Formula, Case, Theory, Remark, Result
H interstitial defect in a low-density amorphous InGaZnO4 network (5.53 g cm⁻³), "168-atom supercell, sample 2, EF at the CBM, referenced to ½H2", HSE06 (relaxed in HSE06), a learned potential made the glass; not checked against measurements; includes a lasting rearrangement of the glass, "formation energy at the most stable site (charge -1, as a hydroxyl beside two trapped electrons) 0.11 eV"
missing oxygen atom in amorphous In-Zn oxide with an In-to-Zn atomic ratio of 1:3, "153-atom supercell, sample 2, EF at the CBM, referenced to ½O2", hybrid DFT (HSE06), a learned potential made the glass; not checked against measurements, formation energy at the most stable site (charge +2) 1.61 eV; formation energy at the most stable site (charge 0) 2.67 eV
interstitial H in amorphous In-Ga-O with an In/Ga atomic ratio of 3/1, "180-atom supercell, sample 7, EF at the CBM, referenced to ½H2", hybrid DFT (HSE06), a learned potential made the glass; not checked against measurements, "formation energy at the most stable site (charge +1) -1.28 eV; formation energy at the most stable site (charge -1, counting only the hydride at -1) 1.04 eV"
oxygen vacancy in amorphous In–Ga–Zn–O (In:Ga:Zn = 3:1:1), "168-atom supercell, sample 7, EF at the CBM, referenced to ½O2", hybrid DFT (HSE06), a learned potential made the glass; not checked against measurements, formation energy at the most stable site (charge +2) 1.60 eV; formation energy at the most stable site (charge 0) 2.36 eV
missing oxygen atom in amorphous Ga-Zn oxide with an Ga-to-Zn atomic ratio of 1:1, "162-atom supercell, sample 8, EF at the CBM, referenced to ½O2", HSE06 (relaxed in HSE06), a learned potential made the glass; not checked against measurements, formation energy at the most stable site (charge +2) 2.70 eV; formation energy at the most stable site (charge 0) 2.98 eV
H at an interstitial site in amorphous In-Ga-Zn oxide (In:Ga:Zn = 5:1:6 at. ratio), "162-atom supercell, sample 3, EF at the CBM, referenced to ½H2", HSE06 (relaxed in HSE06), a learned potential made the glass; not checked against measurements, "formation energy at the most stable site (charge +1) -1.38 eV; formation energy at the most stable site (charge -1, counting only the hydride at -1) 0.79 eV"
interstitial H in amorphous Ga2O3, "180-atom sample no. 4, Fermi level at the conduction band minimum, against ½H2", DFT (r2SCAN), a learned potential made the glass; not checked against measurements; includes a lasting rearrangement of the glass, "formation energy at the most stable site (charge -1, as a hydroxyl beside two trapped electrons) 0.02 eV"
H at an interstitial site in amorphous In-Sn-Zn oxide (In:Sn:Zn = 3:1:2 at. ratio), "145-atom supercell, sample 4, EF at the CBM, referenced to ½H2", DFT (r2SCAN), a learned potential made the glass; not checked against measurements, "formation energy at the most stable site (charge +1) -1.28 eV; formation energy at the most stable site (charge -1, counting only the hydride at -1) 1.16 eV"
an O vacancy in amorphous Ga-Zn oxide (Ga:Zn = 1:5), "150-atom sample no. 7, Fermi level at the conduction band minimum, against ½O2", HISS, a learned potential made the glass; not checked against measurements, formation energy at the most stable site (charge 0) 3.03 eV
interstitial H in amorphous In-Ga-Zn oxide (In:Ga:Zn = 2:3:1), "174-atom sample no. 4, Fermi level at the conduction band minimum, against ½H2", hybrid DFT (HSE06), a learned potential made the glass; not checked against measurements, "formation energy at the most stable site (charge +1) -1.07 eV; formation energy at the most stable site (charge -1, counting only the hydride at -1) 0.71 eV"
oxygen vacancy in amorphous In–Ga–Zn–O (In:Ga:Zn = 2:1:1), "171-atom supercell, sample 1, EF at the CBM, referenced to ½O2", hybrid DFT (HSE06), a learned potential made the glass; not checked against measurements; corrected for the glass's own relaxation, formation energy at the most stable site (charge +2) 2.09 eV
H at an interstitial site in amorphous In-Ga-Zn oxide (In:Ga:Zn = 1:1:2 at. ratio), "162-atom supercell, sample 2, EF at the CBM, referenced to ½H2", DFT (r2SCAN), a learned potential made the glass; not checked against measurements; includes a lasting rearrangement of the glass, "formation energy at the most stable site (charge -1, as a hydroxyl beside two trapped electrons) -0.36 eV"